Calculated properties

formula & symmetry & system & method & result \\
\hline
NbK$_3$O$_8$ & I$\bar{4}$2m, no. 121 & +2% equibiaxial strain in (110) & PET-OMAD-S (machine-learned potential) & energy relative to the unstrained structure 1.158 meV atom⁻¹; mean biaxial stress (tension positive) 0.630 GPa \\
Al$_2$ScYO$_6$ & P$\bar{3}$m1, no. 164 & +2.4% biaxial strain in (10$\bar{1}$0), no Poisson relaxation & CHGNet 0.3.0 (machine-learned potential) & energy relative to the unstrained structure 14.95 meV atom⁻¹; mean biaxial stress (tension positive) 8.611 GPa \\
BaCd$_2$CSe & P3m1, No. 156 & biaxially strained by -1% in the (0001) plane & PBEsol & energy relative to the unstrained structure 1.601 meV atom⁻¹; mean biaxial stress (tension positive) -1.066 GPa \\
ordered Cs$_{0.75}$Rb$_{0.25}$Cl & Cmmm, no. 65 & +2% equibiaxial strain in (001) & PET-OMat-S (machine-learned potential) & energy relative to the unstrained structure 3.256 meV atom⁻¹; mean biaxial stress (tension positive) 0.700 GPa \\
ordered K$_{0.5}$Li$_{0.5}$NbSe$_2$ & P$\bar{3}$m1, no. 164 & uniaxial ε_[11$\bar{2}$0] = +3%, ε$_⊥$ = 0 & PBEsol & energy relative to the unstrained structure 7.127 meV atom⁻¹; σ (uniaxial, tension positive) 3.724 GPa \\
Zn2SSe & R3m & +2.4% uniaxial strain along [0001] & PBEsol & energy relative to the unstrained structure 3.845 meV atom⁻¹; σ (uniaxial, tension positive) 2.605 GPa \\
AlGaInSb$_3$ & Imm2, no. 44 & -2% equibiaxial strain in (100) & PET-OMat-S (machine-learned potential) & energy relative to the unstrained structure 6.999 meV atom⁻¹; mean biaxial stress (tension positive) -1.768 GPa \\
ordered AlP$_{0.5}$As$_{0.5}$ & R3m, no. 160 & -1.2% equibiaxial strain in (0001) & PBE & energy relative to the unstrained structure 3.443 meV atom⁻¹; mean biaxial stress (tension positive) -2.101 GPa \\
ordered Ge$_{0.25}$Si$_{0.75}$O$_2$ & P2/m, no. 10 & uniaxial ε_[100] = -2.4%, ε$_⊥$ = 0 & rigid-ion Morse (force field) & energy relative to the unstrained structure 7.578 meV atom⁻¹; σ (uniaxial, tension positive) -12.09 GPa \\
Zn2GaAl3O8 & Cm & +3% uniaxial strain along [010], other dimensions held & MACE-MPA-0 (machine-learned potential) & energy relative to the unstrained structure 7.681 meV atom⁻¹; σ (uniaxial, tension positive) 7.679 GPa \\
α-LiAlO2 & R-3m & +1% uniaxial strain along [0001], other dimensions held & PBEsol & energy relative to the unstrained structure 0.482 meV atom⁻¹; σ (uniaxial, tension positive) 2.535 GPa \\
cubic SrTiO3 & Pm-3m & +1% biaxial strain in the (001) plane & LDA & energy relative to the unstrained structure 2.764 meV atom⁻¹; mean biaxial stress (tension positive) 4.067 GPa \\
ZrO$_2$ & P4$_2$/nmc, no. 137 & +1.2% equibiaxial strain in (001) & CHGNet 0.3.0 (machine-learned potential) & energy relative to the unstrained structure 4.650 meV atom⁻¹; mean biaxial stress (tension positive) 5.335 GPa \\
ScIn$_3$O$_6$ & R3, no. 146 & under +1.5% shear between [1$\bar{1}$00] and [11$\bar{2}$0] & PBE & energy relative to the unstrained structure 0.588 meV atom⁻¹; shear stress τ 0.978 GPa \\
ordered In$_{0.5}$Al$_{0.5}$P & P$\bar{4}$m2, no. 115 & -0.8% equibiaxial strain in (001) & PET-MAD-S 1.6 (machine-learned potential) & energy relative to the unstrained structure 0.931 meV atom⁻¹; mean biaxial stress (tension positive) -0.819 GPa \\
BN & Fmm2, no. 42 & -2% [010] uniaxial strain & rev-vdW-DF2 & energy relative to the unstrained structure 0.600 meV atom⁻¹; σ (uniaxial, tension positive) -0.812 GPa \\